DFT results

Task: estimate the HSE06+SOC result for hole-type charge carriers in LaAgSnTe3 in P2_1/m, monoclinic.
Answer: S at carrier concentration 1e+21 cm⁻³ and T = 300 K 18 μV/K